Crystal  Space group  System  Method  Remark  Result
α-quartz SiO2(0001) surface with 9.7 geminal OH groups per nm²  -  etch step (*O)2SiF2 + H2(g) → (*O)SiHF2 + *OH (H2 breaking the Si-O back bond), simulation cell of 1.44 nm²  RPBE//r²SCAN+rVV10  not checked against measurements  energy of adsorption before reaction (negative = favourable) 0.02 eV; energy change on forming the product from the separated reactants 1.23 eV; E(product) − E(separated reactants) at the best site found 1.07 eV
2H-WS2  P6_3/mmc  H in an interstitial position neighboring a vacant S site (H_i–Va_S), 2H polytype, experimental lattice constants, charge state +1  r2SCAN  such values missed their lab check, which had only other elements  initial-state contribution to the W 4f XPS binding-energy shift from the pristine crystal, averaged over 3 atoms 2.2 Å from the defect centre 0.67 eV; ΔEB(S 2p) w.r.t. perfect bulk (initial-state approx., 1 atom, 2.9 Å from defect center) 0.44 eV; initial-state contribution to the S 2p XPS binding-energy shift from the pristine crystal, averaged over 6 atoms 3.1 Å from the defect centre 0.47 eV; initial-state contribution to the S 2p XPS binding-energy shift from the pristine crystal, averaged over 3 atoms 3.8 Å from the defect centre 0.17 eV; initial-state contribution to the W 4f XPS binding-energy shift from the pristine crystal, averaged over 2 atoms 3.8 Å from the defect centre 0.46 eV; initial-state contribution to the S 2p XPS binding-energy shift from the pristine crystal, averaged over 5 atoms 4.2 Å from the defect centre 0.55 eV
PtSi  Pnma  single Si self-diffusion hop by the vacancy mechanism, jump vector (0.14, -0.5, -0.5) in fractional coordinates, jump length 3.56 Å  RPBE + a wind-force scattering model  the same calculation in r2SCAN missed its lab check; the crystal distorts easily, so it may depend on the cell; its sign is often wrong in transition metals  electron-wind coefficient K = Z*_wind ρ for current along the jump (negative for a push along the electron flow) -63 μΩ cm
a-Si3N4 slab terminated by NH2 (4.3 nm⁻²) and NH (4.3 nm⁻²)  -  Mo(CO)6 adsorbed on a full inhibitor layer of acetylacetone (enol) (bound by Hacac + NH2* → C5H7O2* + NH3; 3.4 per nm²), less one molecule per cell,, 10 Pa gas pressure, 1.16 nm² cell  transition-state theory on r²SCAN+rVV10  not checked against measurements; one patch of a glass that a learned potential made; the slab has a lower form; with estimated vibrations  log10 of the equilibrium site occupancy (fraction of sites) by the intact molecule at 250 °C, neglecting reactions -7.1
NiCp2/SiH3N(CH3)2 thermal ALD process for NiSi2 on Si-terminated NiSi2(111)  -  doses: 10 Pa for 2 s then 100 Pa for 10 s, with 5 s purges  a mean-field microkinetic model on optB88-vdW//rev-vdW-DF2 (worse than guessing on published processes)  this model missed its lab check; growth from the precursor alone may be false; the model has no sink for the precursor's carbon, so any that stays limits growth; no sign that the precursor is stable  top of the ALD temperature window over a 50 to 400 °C sweep 400 °C
rutile TiO2 with 2 Al for Ti and 1 O vacancy in 8 formula units  -  lowest arrangement found, (001) film clamped to the lattice of RuO2, space group Cm, the ideal rutile cell's axes a ≤ b  r²SCAN+rVV10  not checked against measurements; undoped rutile TiO2 comes out much too soft; includes local shifts around the defects  mean polar off-centring of titanium along the a axis 0.031 Å; mean polar displacement Δ_Ti along b 0.031 Å; mean Ti polar displacement along the c axis 0.045 Å; ionic contribution to the polarization based on formal charges 11.2 μC cm⁻²
Ru(0001) (clean surface)  -  (1-ethyl-1,4-cyclohexadiene)(ethylbenzene)ruthenium adsorbed on a full inhibitor layer of butanal (bound by butanal → C4H7O* + ½ H2; 3.8 per nm²), less one molecule per cell,, A = 1.57 nm² per cell  r²SCAN+rVV10  not checked against measurements  adsorption energy of the intact molecule, negative when bound -0.97 eV
SiH3Cl adsorbed on Si-terminated ZrSi2(021) (axes c < a < b)  -  -  RPBE//rev-vdW-DF2  the same calculation in rev-vdW-DF2 missed its lab check  adsorption energy ΔE_ads (exothermic negative) 0.05 eV; reaction energy to form it from the gases SiH4, HCl and H2 -0.63 eV
InGaZnO4 (R3m) with Tl on 11.1% of the In sites (1.4×10²¹ cm⁻³)  -  crystal with Ga and Zn in separate layers, periodic array of neutral dopants, at the undoped r2SCAN lattice, no spin-orbit coupling  HSE06 on r²SCAN geometries  not checked against measurements  impurity scattering potential for electrons (rms matrix element times cell volume) at q = 0.73 Å⁻¹ and 1.51 eV from the conduction band edge 130 eV Å³
interstitial H in amorphous InGaZnO4 of low density (5.24 g/cm³)  -  168-atom sample no. 5  HSE06  a learned potential made the glass; not checked against measurements; the RPA puts such levels lower in energy  thermodynamic transition level (+1/-1) below EC (most favorable site per charge state, only hydride configurations at q = -1) -0.68 eV; +1/-1 transition level depth below the conduction band edge, from the global-minimum site of each charge state -0.41 eV
bare NiSi(010), in the setting Pnma, whose b is the shortest axis  -  Si atom (bonded to 4 H, and to 2 Ni of the surface) of intact adsorbed SiH4, coverage 0.89 per nm²  r²SCAN+rVV10  the thin slab distorts; the surface is metastable, as it has a lower form; at best metastable, as a reacted form is lower  distance from Si to its nearest bonded H neighbour 1.48 Å; Si-H bond length (max) 1.68 Å; d_min(Si_ads–Ni_surf) 2.32 Å; distance from Si to the farthest surface Ni atom bonded to it 2.36 Å; vertical distance above the highest heavy atom of the adsorbate-free surface 2.1 Å
gas-phase protolysis Ir(EtCp)(chd) + HI → Ir(chd)I + EtCpH  -  EtCpH: 1-ethylcyclopentadiene, chd: 1,3-cyclohexadiene  PW6B95-D3(BJ)//ωB97X-D3(BJ)  the same calculation in ωB97M-V missed its lab check on activation energies; the saddle lies below the separated products  activation enthalpy at 298 K relative to the separated reactants on the singlet surface 71.7 kJ/mol